First-principles data

We ran LAK on r2SCAN geometries on an O atom (bonded to 4 In at 2.09 to 2.45 Å) in a-InGaZnO4 at a low density of 5.53 g/cm³ (pristine structure from quench run 2) (remark: such values missed their lab check; a learned potential made the glass) and found that its quadrupole coupling C_Q of ¹⁷O is -2.81 MHz.
When Al-doped polar orthorhombic HfO2 (Pca2₁) with Al on 6.25% of cation sites and charge-compensating vacancies on 1.56% of O sites (film orientation (111), biaxial strain +2%, one Hf30Al2O63 SQS, switching path: uniform, via Pbcm, oxygen through the cation planes) is calculated with r2SCAN+rVV10 (remark: not checked against measurements), the switching barrier is 177.6 meV per formula unit, the energy of the reversed state relative to the start, with the dopants left in place is 17.2 meV per formula unit, the spontaneous polarization (half the charge switched along c) is 79.9 μC/cm² and the spontaneous polarization (normal to the film) is 45.5 μC/cm².
We ran r2SCAN+rVV10 on the reaction O-H* + TiI4 → O-TiI3* + HI on methyl-terminated amorphous SiO2 with residual OH (2.8 Si-CH3 and 1.4 OH per nm²), a model of SiOCH (1.45 nm² of surface per supercell) (remark: not checked against measurements; one patch of a glass that a learned potential made; the slab may have a lower form) and found that its reaction energy (from the separated reactants to the adsorbed products) is -0.67 eV, its reaction energy (from the separated reactants to the separated products) is -0.45 eV and its desorption energy of the gaseous product is 0.22 eV.
When the reaction Hf(NMe2)4 → HfC8H24N4(H)* (in which the surface's O-H bond parts, with what it took from the surface in brackets; Hf(NMe2)4 = tetrakis(dimethylamido)hafnium) at a full inhibitor layer of methoxytrimethylsilane (bound by SiMe3(OMe) + H* → SiC3H9* + CH4O; 2.5 per nm²) on amorphous HfO2 with 6.7 OH/nm² (1.19 nm² of surface per supercell) is calculated with r2SCAN+rVV10 (remark: not checked against measurements; a product has no bond to the surface, and might desorb; one patch of a glass that a learned potential made), the reaction energy (from the separated reactants to the adsorbed products) is -0.79 eV.
We ran HSE06 ΔSCF on r2SCAN+rVV10 geometries on a Ga atom (in C2H6Ga; bonded to 2 C, and to Si of the surface) of reacted GaMe3 (split into C2H6Ga (on Si) and CH3 (on Si)) on clean Si(100)-p(2×2) with buckled dimers (θ = 0.85 nm⁻²) (remark: not checked against measurements; other products may be lower) and found that its core-level Ga 2p3/2 binding-energy shift (relative to Ga bonded to 3 C in gaseous GaMe3) is -1.02 eV.
When the reaction Ru(CO)5(g) + 3 [AlH(CH3)2]2(g) → RuAl6(s) + 5 CO(g) + 6 CH3(g) + 6 CH4(g) is calculated with RPBE//rev-vdW-DF2 (remark: this method missed its lab check, putting depositions too far uphill), the electronic reaction energy is 8.37 eV, the reaction free energy with each gas at 1 bar (200 °C) is 0.08 eV, the reaction free energy with each gas at 1 bar (300 °C) is -1.54 eV and the reaction free energy with each gas at 1 bar (400 °C) is -3.13 eV.
When the coincidence interface of Si-terminated NiSi2(111) with Ti-terminated TiN(111) (matched at 7:12 surface cells, rotated by 10.9°, TiN strained by -2.8% and -2.8%) is calculated with RPBE (remark: not checked against measurements; an idealized interface), the work of cleaving inside the NiSi2, leaving its interfacial layer attached is 1.61 J/m².
We ran r2SCAN on HSE06 geometries on B replacing Ge (BGe) in α-quartz GeO2 (charge +1, spin 1, about C1 symmetry, nucleus: Ge with 4 O at 1.73 to 1.81 Å, 3.35 Å from the atom with the most spin) (remark: a lower, rearranged state exists) and found that its quadrupole coupling eQVzz/h of ⁷³Ge is -34.2 MHz and its net spin on the atom (in its Voronoi cell) is -0.006 electrons.
When Si-terminated fluorite NiSi2(111) roughened by a compact island of about half a monolayer of its own atoms (terminated with the top layer 0.78 Å above the next ((Ni)) layer, surface cell area 151 Å²) is calculated with PBEsol + Boltzmann transport (remark: the same calculation in r2SCAN missed its lab check on pure metals), the diffuseness 1 - p of electron scattering (share of drift momentum lost, 0 if specular) is 0.716 and the added resistivity times thickness per surface of a thick film is 20.29 μΩ cm nm.
We ran RPBE ΔSCF on r2SCAN+rVV10 geometries on a C atom (bonded to H, N and C, and to 2 Mo of the surface) of intact adsorbed pyridine on pristine molybdenum (110) substrate (θ = 0.89 nm⁻²) (remark: its lab check passed, but had no case like this) and found that its core-level C 1s binding energy (from the Fermi level, calibrated to one measured line) is 285.13 eV.
We ran r2SCAN ΔSCF on Zr replacing In (ZrIn) in zinc blende InP (charge +1, atom: In with 4 P at 2.55 to 2.60 Å, 4.2 Å from the defect) (remark: such values missed their lab check, which had only other elements; one k-point can split like atoms by about 0.3 eV) and found that its core-level In 3d binding-energy shift (relative to the perfect crystal) is 0.28 eV, its initial-state part of the In 3d shift (relative to the perfect crystal) is 0.29 eV and its final-state (screening) part of the In 3d shift (relative to the perfect crystal) is -0.01 eV.
We ran r2SCAN on an O atom (bonded to 3 In; 3.04 Å from the defect) at interstitial H (charge +1; as a hydroxyl; nearest metals In at 2.6 Å, In at 2.7 Å, In at 2.8 Å, Ga at 3.0 Å and In at 3.2 Å) in In-Ga-Zn oxide (amorphous, 10:1:1 metal atomic ratio) (remark: not checked against measurements; a learned potential made the glass; without the cell's charged background, about 0.2 eV higher per unit of positive charge; with the core hole its sign may differ) and found that its initial-state O 1s binding-energy shift (relative to its element's mean in the defect-free film) is -0.19 eV and its initial-state O 1s binding-energy shift (relative to the same atom without the defect) is 0.11 eV.
When dissociative electron capture by gaseous Ru(O)H2 to give RuH2⁻ and atomic oxygen is calculated with PBE0-D3(BJ)//ωB97X-D3(BJ) (remark: not checked against measurements), the thermochemical threshold energy at 0 K is 4.07 eV.
When an unsupported (0001) film with a thickness of 0.63 nm, made of VSi2 in P6222, no. 180 (3 atomic layers thick, [11-20] transport direction, T = 300 K) is calculated with r2SCAN (remark: not checked against measurements; magnetic here, unlike the bulk, perhaps spuriously), the ballistic conductance per width (Fermi level shifted by -0.2 eV) is 1.22 G₀/nm, the ballistic conductance per width (Fermi level shifted by -0.1 eV) is 1.46 G₀/nm, the ballistic conductance per width (Fermi level shifted by +0.1 eV) is 2.28 G₀/nm and the ballistic conductance per width (Fermi level shifted by +0.2 eV) is 3.27 G₀/nm.
When the gas-phase reaction Ge(tfac)2 → Ge(tfac) + tfac (tfac: trifluoroacetylacetonato) is calculated with a collision-limit estimate on r2SCAN-D4//PBE0-D3(BJ) (remark: not checked against measurements), the log10 of an upper bound on the high-pressure rate constant in s⁻¹ (200 °C) is -14.7, the log10 of an upper bound on the high-pressure rate constant in s⁻¹ (300 °C) is -8.4 and the log10 of an upper bound on the high-pressure rate constant in s⁻¹ (400 °C) is -4.0.
When polar orthorhombic (Pca21) HfO2 with Y on 6.25% of the cation sites, Si on 3.12% of the cation sites and compensating vacancies on 1.56% of the O sites (stress-free, one quasi-random Hf29Y2SiO63 cell) is calculated with HSE06, the mean static permittivity (at fixed strain) is 21.0, the static permittivity along the long axis a (at fixed strain) is 18.2, the static permittivity along b (at fixed strain) is 22.4 and the static permittivity along the polar axis c (at fixed strain) is 22.5.
We ran HISS on an interstitial O2 molecule in amorphous In-Ga oxide (In:Ga = 2:1) (at a site beside a void where it rests at charge 0 as a triplet O2 molecule, with O bonded to In at 2.40 Å, and O bonded to In at 2.63 Å, Fermi level at the conduction band minimum, against O2 gas) (remark: a learned potential made the glass; not checked against measurements, and a related check on crystals missed; without dispersion; one site in one model) and found that its formation energy (charge 0) is 1.46 eV, its formation energy (charge -1) is -0.50 eV and its formation energy (charge -2) is -1.05 eV.
We ran optB88-vdW//rev-vdW-DF2 on C2H2* → 2 CH* on Si-terminated Mo5Si3(110) (remark: not checked against measurements) and found that its reaction energy (each species adsorbed separately) is 0.14 eV.
We ran r2SCAN+rVV10 on a free-standing (101) film of 4 cation layers cut from anatase (I41/amd) TiO2 (2×1 cell, with 2 × (O added as a peroxide) on each face per 39 Å² cell) (remark: not checked against measurements; the k-mesh can miss a band edge) and found that its ionisation energy (mean of both faces) is 7.33 eV, its electron affinity (mean of both faces) is 4.81 eV and its computed band gap (counting any surface states) is 2.51 eV.
We ran B2GP-PLYP-D3(BJ)//ωB97X-D3(BJ) on the gas-phase dissociative electron attachment e⁻ + SiMe(NCO) → SiMe + NCO⁻ (remark: not checked against measurements) and found that its thermochemical threshold energy at 0 K is 1.31 eV.
When an O atom (bonded to 3 In and 1 Zn at 2.05 to 2.21 Å) in In-Ga-Zn oxide (amorphous, 4:2:3 metal atomic ratio) (pristine structure from quench run 1) is calculated with r2SCAN with semicore states (remark: such values missed their lab check; a learned potential made the glass), the quadrupole coupling C_Q of ¹⁷O is 2.00 MHz.
We ran PBEsol on the band of the rock of NH2 bonded to Hf and Si (mixed with the twist of NH2 bonded to Hf and Si; one mode per cell) at the reacting site before the step N-HfCl3* + NH3 → N-HfCl2(NH2)* + HCl (earlier: HfCl4 binds at N-H and loses Cl as HCl) on β-Si3N4(0001) surface terminated with 6.0 NH2 and 6.0 NH per nm² (computational cell 1.5 nm² in area) (remark: such values missed their lab check in r2SCAN+rVV10; less sure, as it couples to atoms that were held) and found that its harmonic wavenumber is 826 cm-1.
We ran r2SCAN+rVV10 on Hf0.5Zr0.5O2 in the tetragonal P42/nmc structure with Mn replacing 9.38% of the cations, charge-balanced by vacancies on 4.69% of the O sites (0 GPa, Zr15Hf14Mn3O61 quasirandom supercell, single configuration) (remark: the tetragonal cell is distorted, and is tetragonal only on average; an electronic state is unsure) and found that its effective coordination number of O is 3.5 and its mean bond length of O is 2.148 Å.
We ran harmonic transition-state theory on optB88-vdW//rev-vdW-DF2 on NCCN_ad → 2 CN_ad on Ir(211) (remark: the same calculation in rev-vdW-DF2 missed its lab check on barriers) and found that its log10 of the forward rate constant in s⁻¹ (200 °C) is 8.5, its log10 of the forward rate constant in s⁻¹ (300 °C) is 9.4, its log10 of the forward rate constant in s⁻¹ (400 °C) is 10.1 and its log10 of the backward rate constant in s⁻¹ (300 °C, per site at unit coverages) is -0.9.